DFT results

formula, space group, system, functional, remark, result
"Mo(110), with half a layer of O in threefold hollows (2×1)", -, "surface Mo atom (bonded to 2 O and 10 Mo, and to N of the adsorbate; 1.1 Å below the adsorbate-free surface's top heavy atom) beside intact adsorbed Sn(NMe2)4, coverage 0.89 per nm²", r2SCAN+rVV10, -, shortest bond length Mo-O 2.06 Å; longest bond length Mo-O 2.15 Å; shortest bond length Mo-Mo 2.51 Å; longest bond length Mo-Mo 3.25 Å; bond length Mo-N (to the adsorbate) 2.47 Å
Co(PF3)4 adsorbed on Al/Co-terminated CoAl(110), -, -, rev-vdW-DF2, this method missed its lab check, "formation energy (against Co(s), HF(g), PH3(g) and H2(g)) -9.30 eV"
single Li atom on freestanding 1H-MoTe2 monolayer with an Te divacancy formed by removing the top and bottom Te atoms of one column, -, "as-landed position, N_sheet = 61 with PBC", r2SCAN+rVV10, -, highest filled level relative to the vacuum (on the atom's side) -4.46 eV; lowest empty level relative to the vacuum (on the atom's side) -3.86 eV
the gas-phase reaction CH3CH2OH → C2H4 + H2O, -, -, ωB97M-V//PBE0-D3(BJ), not checked against measurements, reaction enthalpy at 298 K 51.9 kJ/mol
polar Pca2₁ Hf0.5Zr0.5O2 containing Ga on 6.25% of cation sites together with compensating O-site vacancies on 1.56% of O sites, -, "biaxially strained (-2%) (001) film, one Hf15Zr15Ga2O63 special quasi-random supercell, monodomain state, direction 1 the long axis and direction 3 the polar axis, with P measured from fluorite", LDA, not checked against measurements, "piezoelectric constant d33,f of a clamped film (along its normal) -1.27 pm/V"
"Ta(NMe2)5 adsorbed on hydroxylated monoclinic ZrO2(-111), with 4.5 bridging OH per nm²", -, "undissociated, 0.75 molecules/nm²", r2SCAN+rVV10, "at best metastable, as a reacted form is lower in r2SCAN+rVV10; a bond of the surface opens", deformation energy of the surface 0.71 eV; deformation energy of the adsorbate 0.79 eV; interaction energy of the deformed adsorbate and surface -2.97 eV; nonlocal dispersion term of the adsorption energy -0.88 eV
"F adsorbed on clean Al(111), coverage 1.2 nm⁻²", -, A = 0.83 nm² per surface cell, rev-vdW-DF2//r2SCAN+rVV10, r2SCAN+rVV10 missed its lab check on level shifts, work function 4.80 eV; change in work function from the unmodified surface 0.56 eV
gaseous AsH(NMe2), -, name: (dimethylamido)hydridoarsenic, ωB97M-V//ωB97X-D3(BJ), -, As 4p share of the orbital emptied by vertical ionization 70 %; N 2p share of the orbital emptied by vertical ionization 23 %; H 1s share of the orbital emptied by vertical ionization 4 %; root-mean-square radius of the orbital emptied by vertical ionization 1.8 Å
a-InGaZnO4 obtained at a quenching rate of 3 K ps⁻¹, -, "O atom (bonded to 2 In, 1 Ga and 1 Zn; 3.24 Å from the defect) at interstitial H (charge -1; as H on metal; nearest metals Zn at 1.5 Å, Ga at 2.5 Å, Ga at 2.7 Å, In at 2.9 Å and Ga at 3.0 Å)", r²SCAN, "not checked against measurements; a learned potential made the glass; usually not the lowest form at this charge; includes a lasting rearrangement of the glass; without the cell's charged background, about 0.2 eV higher per unit of positive charge; with the core hole its sign may differ", initial-state O 1s binding-energy shift (relative to its element's mean in the defect-free film) -0.05 eV; initial-state O 1s binding-energy shift (relative to the same atom without the defect) -0.02 eV
parallel BN bilayer along the Ab Bc → Ab Ca sliding path, -, "4 GPa out-of-plane compression, bottom-to-top site notation, anions capitalized", rev-vdW-DF2, not checked against measurements, lattice constant (fixed at the lone layer's) 2.509 Å; change in the electrostatic potential step (vacuum above minus below) -487.3 mV; switchable 2D polarization (half the magnitude of the change in the vertical dipole per area) 2.157 pC/m; 2D elastic constant C11 of one layer 290.0 N/m; 2D elastic constant C12 of one layer 63.8 N/m
trimethylaluminum (TMA) adsorbed on clean InP(110), -, "undissociated, 0.68 molecules/nm²", ωB97M-V//r2SCAN+rVV10, "the same calculation in r2SCAN+rVV10 missed its lab check; counts from the monomer, though the vapour can be largely dimers", adsorption energy (negative if bound) -1.39 eV
one Fe atom on free-standing monolayer h-BN with a divacancy, -, -, RPBE on r2SCAN+rVV10 geometries, not checked against measurements; leaving the opening costs more, barrier to pass through the sheet from where it lands 0.24 eV
CsCl-type RuAl(110) / about 10 Å of melt-quenched W2C / CsCl-type RuAl(110) junction, -, "mean of 3 small-cell samples, bottom→top, close-packed rows parallel", r2SCAN + Landauer transport, this method missed its lab check on sharp joins of pure metals; a learned potential made the glass; it has moments that may be an artifact, specific resistance 3.74 fΩ m²
"AlMe2(OiPr) adsorbed on fluorinated monoclinic HfO2(-111), with 18.3 F per nm²", -, "undissociated, 0.76 molecules/nm²", rev-vdW-DF2//r2SCAN+rVV10, "not checked against measurements; counts from the monomer, though the vapour can be largely dimers; the surface is metastable, as it has a lower form; a bond of the surface opens", adsorption energy (negative if bound) -2.11 eV
H⁺ release on reaction of aqueous [Ge(C6H4O2)(OH)3]⁻ with H2O to form [Ge(C6H4O2)(OH)4]²⁻, -, "ligand, in any protonation state: catecholate", PBE0-D3(BJ)/SMD//B3LYP-D4 with 12 explicit outer waters, the same calculation in ωB97M-V/SMD missed its lab check; the method's mean absolute error on like measurements is 2.2 log units, pKa at 25 °C 7.7
the reaction SiBr3N(CH3)2* → N(CH3)2* + SiBr3* on Si-terminated C54-TiSi2(111), -, -, rev-vdW-DF2, not checked against measurements, reaction energy (each species adsorbed separately) -0.73 eV
gas-phase HONO fragmentation yielding NO and OH, -, parent molecule: nitrous acid, ωB97M-V//ωB97X-D3(BJ), not checked against measurements, bond dissociation energy at 0 K 2.06 eV
"Ge(100)-2×1:H, with a single H on every dimer atom", -, "SiH2Cl2 adsorbed, slab cell with a surface area of 1.28 nm²", transition-state theory on optB88-vdW//r2SCAN+rVV10, not checked against measurements, log10 of the rate constant of molecular desorption in s⁻¹ (150 °C) 12.5
gas-phase dissociative electron attachment e⁻ + AsH2(vinyl) → AsH(vinyl) + H⁻, -, -, ωB97M-V//ωB97X-D3(BJ), not checked against measurements, thermochemical threshold energy at 0 K 2.18 eV
gas-phase reaction Zn(OEt)2 + HF → ZnF(OEt) + EtOH, -, -, r2SCAN-D4//PBE0-D3(BJ), not checked against measurements, reaction enthalpy at 298 K -31.7 kJ/mol
the reaction Al(C2H5)3F* + RhF5* → Al(C2H5)2F* + Rh(C2H5)F5* on Al/Rh-terminated RhAl(110), -, -, harmonic transition-state theory on r2SCAN+rVV10//rev-vdW-DF2, "the same calculation in rev-vdW-DF2 missed its lab check on barriers; a bond is so stretched that an adsorbate may be little more than its pieces; the barrier may be far too high, as the path may not begin at the reactant's lowest pose; the path may not begin at the reactant's pose; only an estimate, as no saddle converged; a reactant or product has no intact minimum", "log10 of the forward rate constant in s⁻¹ (200 °C, per site at unit coverages) -10.5; log10 of the forward rate constant in s⁻¹ (300 °C, per site at unit coverages) -6.4; log10 of the forward rate constant in s⁻¹ (400 °C, per site at unit coverages) -3.5"
S-site substitutional O2 in a single layer of GaS in vacuum, -, -, r2SCAN+rVV10 with spin–orbit coupling, such values missed their lab check, transition level above valence band (0/-1) 3.04 eV; transition level below conduction band (0/-1) -0.24 eV; transition level relative to the vacuum level (0/-1) -3.45 eV
amorphous SiO2 with 4.1 Si-CH3 per nm², -, "etch step (*O)2Si(CH3)2 + H2O(g) → (*O)Si(CH3)2(OH) + *OH (H2O breaking the Si-O back bond), at the Si that starts bonded to O at 1.64, O at 1.65, C at 1.84 and C at 1.85 Å, whose 1.64 Å bond breaks, 1.45 nm² cell", HSE06-D3(BJ)//r2SCAN+rVV10, not checked against measurements; may include the release of crowding strain; one patch of a glass that a learned potential made; one site of one small amorphous model, reaction energy (from the separated reactants to the product) -0.30 eV
B-niobium pentoxide, "C2/c, #15", "Ta in an interstitial position, Δμi = 0 for all elements, relative to the elemental phases", r2SCAN with HSE06 band edges, a lower state may be missing; an unsure finite-size correction; the guest may have taken a host atom's site; not checked against measurements, formation energy with Fermi level in mid gap -8.17 eV; most stable charge with Fermi level in mid gap 5 e